DFT results

compound, symmetry, system, method, remark, result
FeNi5P, P4/mmm, -, PBEsol+DMFT, -, largest lasting moment of a d shell in the paramagnet 2.733 μB; largest instantaneous moment of a d shell 2.892 μB
TaTiMoPt, I4/mmm, -, PBEsol+DMFT, -, largest lasting moment of a d shell in the paramagnet 0.086 μB; largest instantaneous moment of a d shell 1.692 μB; mass enhancement of the quasiparticles 1.069
Mn6Co5Ge, Cmmm, -, PBEsol+DMFT, -, largest lasting moment of a d shell in the paramagnet 3.115 μB; largest instantaneous moment of a d shell 3.371 μB
ordered MoVS₃.₅Te₀.₅, P3m1, "neutral Mo vacancy defect (6-fold site), 36-atom cell", PBEsol+DMFT, -, largest lasting moment of a d shell in the paramagnet 0.517 μB; largest instantaneous moment of a d shell 1.823 μB
MnPbTeO6, P312, -, PBEsol+DMFT, not the ground state, largest lasting moment of a d shell in the paramagnet 2.964 μB; largest instantaneous moment of a d shell 3.163 μB
KMnTe₂ (100), I-4m2, 4.3 Å film, PBEsol+DMFT, -, largest lasting moment of a d shell in the paramagnet 3.958 μB; largest instantaneous moment of a d shell 4.057 μB
NbMn₄P₂, P4₂/mnm, -, PBEsol+DMFT, -, largest lasting moment of a d shell in the paramagnet 0.455 μB; largest instantaneous moment of a d shell 1.994 μB; mass enhancement of the quasiparticles 1.542
La3Cr2N6, I4/mmm, "(101) surface, 11.2 Å film", PBEsol+DMFT, -, largest lasting moment of a d shell in the paramagnet 1.103 μB; largest instantaneous moment of a d shell 2.107 μB; mass enhancement of the quasiparticles 1.776
Ta₂Nb₃Ni, R-3m, -, PBEsol+DMFT, -, largest lasting moment of a d shell in the paramagnet 0.120 μB; largest instantaneous moment of a d shell 1.733 μB; mass enhancement of the quasiparticles 1.112
CoNi2Cu, P4/mmm, -, PBEsol+DMFT, -, largest lasting moment of a d shell in the paramagnet 1.070 μB; largest instantaneous moment of a d shell 1.674 μB; mass enhancement of the quasiparticles 2.437
FeNi₆Ga, P4/mmm, "neutral Ga vacancy defect, 32-atom cell", PBEsol+DMFT, -, largest lasting moment of a d shell in the paramagnet 2.538 μB; largest instantaneous moment of a d shell 2.765 μB
Ti7Co6, R-3m, -, PBEsol+DMFT, -, largest lasting moment of a d shell in the paramagnet 0.171 μB; largest instantaneous moment of a d shell 1.655 μB; mass enhancement of the quasiparticles 1.266
Mg₂Cr₂O₇, -, "(110) surface slab, about 15 Å thick (on the ordered crystal's own axes), with Se for the outermost O", PBEsol+DMFT, -, largest lasting moment of a d shell in the paramagnet 2.183 μB; largest instantaneous moment of a d shell 2.566 μB
Nb₃Cd₂, Fmmm, -, PBEsol+DMFT, -, largest lasting moment of a d shell in the paramagnet 0.130 μB; largest instantaneous moment of a d shell 1.779 μB; mass enhancement of the quasiparticles 1.106
rock-salt chromium nitride, -, "F-for-N substitution, 1 in 16", PBEsol+DMFT, not the ground state, largest lasting moment of a d shell in the paramagnet 2.618 μB; largest instantaneous moment of a d shell 2.898 μB
α-GeTe, R3m, "Cr substituting for Ge, 3.7% Cr", PBEsol+DMFT, -, largest lasting moment of a d shell in the paramagnet 4.415 μB; largest instantaneous moment of a d shell 4.487 μB
ScVFe₄, F-43m, "W-for-Sc substitution, 1 in 4", PBEsol+DMFT, -, largest lasting moment of a d shell in the paramagnet 1.071 μB; largest instantaneous moment of a d shell 2.150 μB
MnGaAl₂ (100), I4/mmm, 3.7 Å film, PBEsol+DMFT, -, largest lasting moment of a d shell in the paramagnet 1.493 μB; largest instantaneous moment of a d shell 2.342 μB; mass enhancement of the quasiparticles 3.312
CaIn₂TiO₆, R3, "neutral Ca self-interstitial, 40-atom cell", PBEsol+DMFT, -, largest lasting moment of a d shell in the paramagnet 0.938 μB; largest instantaneous moment of a d shell 1.355 μB
RuSn₂, I4/mcm, -, PBEsol+DMFT, -, largest lasting moment of a d shell in the paramagnet 0.114 μB; largest instantaneous moment of a d shell 1.456 μB
La2VRh3As4, P-4m2, -, PBEsol+DMFT, -, largest lasting moment of a d shell in the paramagnet 1.774 μB; largest instantaneous moment of a d shell 2.526 μB
Mg3Sc4Se8, C2/m, "Co substituting for Mg (site 1 of 2), 1 in 6", PBEsol+DMFT, -, largest lasting moment of a d shell in the paramagnet 0.746 μB; largest instantaneous moment of a d shell 1.466 μB
YVGe (100), P4/nmm, 5.8 Å film, PBEsol+DMFT, -, largest lasting moment of a d shell in the paramagnet 1.181 μB; largest instantaneous moment of a d shell 2.311 μB; mass enhancement of the quasiparticles 1.631
YNbN₂, P6₃/mmc, -, PBEsol+DMFT, -, largest lasting moment of a d shell in the paramagnet 0.000 μB; largest instantaneous moment of a d shell 1.581 μB
SrNiF4, Cmc21, "(010) surface, 21.5 Å film", PBEsol+DMFT, not the ground state, largest lasting moment of a d shell in the paramagnet 1.931 μB; largest instantaneous moment of a d shell 1.949 μB
Ti₂Ta₂CoAl₇, Imm2, -, PBEsol+DMFT, -, largest lasting moment of a d shell in the paramagnet 0.460 μB; largest instantaneous moment of a d shell 1.634 μB
gamma′-tetracobalt nitride, -, "Sb-for-Co substitution (12-fold site), 1 in 28", PBEsol+DMFT, -, largest lasting moment of a d shell in the paramagnet 1.754 μB; largest instantaneous moment of a d shell 1.928 μB
CuTi₂Bi₃, P-4m2, -, PBEsol+DMFT, -, largest lasting moment of a d shell in the paramagnet 0.302 μB; largest instantaneous moment of a d shell 1.704 μB
Hf₄RuRh, P4/mmm, -, PBEsol+DMFT, -, largest lasting moment of a d shell in the paramagnet 0.070 μB; largest instantaneous moment of a d shell 1.456 μB; mass enhancement of the quasiparticles 1.034
VNiGe, Pnma, "(010) surface, 5.4 Å film", PBEsol+DMFT, -, largest lasting moment of a d shell in the paramagnet 2.598 μB; largest instantaneous moment of a d shell 3.016 μB
FeCo₂NiB₄, Pm, "Al-for-Fe substitution, 1 in 4", PBEsol+DMFT, -, largest lasting moment of a d shell in the paramagnet 0.285 μB; largest instantaneous moment of a d shell 1.736 μB
Pd₃CuZn, Cmcm, -, PBEsol+DMFT, -, largest lasting moment of a d shell in the paramagnet 0.016 μB; largest instantaneous moment of a d shell 0.545 μB; mass enhancement of the quasiparticles 1.012